Computed values

r2SCAN+rVV10 run on freestanding (111)-oriented monoclinic ZrO₂ (P21/c) thin film with a thickness of 5 cation layers, εxx = εyy = +1.5%, clean slab (remark: this method missed its lab check) finished: (d_1,2 − d_bulk)/d_bulk for cation planes numbered from the surface (mean over both sides of the slab) = -0.4 %, (d_2,3 − d_bulk)/d_bulk for cation planes numbered from the surface (mean over both sides of the slab) = 0.1 %
r2SCAN+rVV10 run on free-standing Hf₀.₅Zr₀.₅O₂ slab (parent phase: polar orthorhombic Pca21, orientation: (100), cation layers: 6), polarization along the c axis, alternating Hf/Zr layers, coverage of 3 H₂O per 26 Å² on each surface (remark: not checked against measurements) finished: cation interlayer relaxation Δd_1,2 vs. bulk (counted from the P+ surface) = 0.4 %, cation interlayer relaxation Δd_2,3 vs. bulk (counted from the P+ surface) = 0.1 %, cation interlayer relaxation Δd_3,4 vs. bulk (counted from the P+ surface) = 0.0 %, cation interlayer relaxation Δd_4,5 vs. bulk (counted from the P+ surface) = 0.0 %, cation interlayer relaxation Δd_5,6 vs. bulk (counted from the P+ surface) = 0.2 %
r2SCAN+rVV10 run on freestanding (110)-oriented rutile TiO₂ (P42/mnm) film 4 cation layers thick, 2 by 1 cell, each surface having taken up 4 H₂O for every 38 Å² (remark: not checked against measurements) finished: (d_1,2 − d_bulk)/d_bulk for cation planes numbered from the surface (mean over both sides of the slab) = 0.0 %, (d_2,3 − d_bulk)/d_bulk for cation planes numbered from the surface (mean over both sides of the slab) = 0.6 %
r2SCAN+rVV10 run on free-standing (001) slab of tetragonal (P42/nmc) HfO₂ with 6 cation layers, planes indexed using lattice constants 3.6, 3.6, 5.2 Å, surface oxygen replaced by NH, 2 on each face of the 25 Å² cell (remark: not checked against measurements; it may have no barrier to the lower form; only metastable) finished: (d_1,2 − d_bulk)/d_bulk for cation planes numbered from the surface (mean over both sides of the slab) = -0.6 %, (d_2,3 − d_bulk)/d_bulk for cation planes numbered from the surface (mean over both sides of the slab) = 0.5 %, (d_3,4 − d_bulk)/d_bulk for cation planes numbered from the surface (mean over both sides of the slab) = 0.3 %